Calculated properties

| compound | space group | system | method | remark | result |
|---|---|---|---|---|---|
| rhombohedral bismuth | R$\bar{3}$m | - | DFT (LDA) | doubtful: the k-mesh, or the interpolation on it, may be too coarse | near-Fermi-level density of states (DOS, window half-width ≈ 0.2 eV) 0.061 states/eV per atom |
| GeBi$_{2}$Te$_{4}$ | R3m | two-dimensional (2D) nanosheet, 2 layers | r²SCAN+rVV10 | doubtful | E$_{vac}$ − E$_{CBM}$ 5.3 eV |